Simulation summary

Task: estimate the MACE-MPA-0 (machine-learned potential) result for Er1 La1 O3 (space group P3m1, #156).
Answer: elastic constant C11 182.2 GPa, elastic constant C12 137.5 GPa, elastic constant C13 77.56 GPa, elastic constant C33 145.2 GPa and elastic constant C44 52.60 GPa

Q: What does PBE give for Cs2 Hg1 I6 Pd1 (space group I4/mmm, #139)?
A: The elastic constant C11 is 12.75 GPa, the elastic constant C12 is 8.45 GPa, the elastic constant C13 is 3.14 GPa, the elastic constant C33 is 24.54 GPa, the elastic constant C44 is -0.62 GPa and the highest zone-centre vibration of the computed cell is 190.3 cm⁻¹.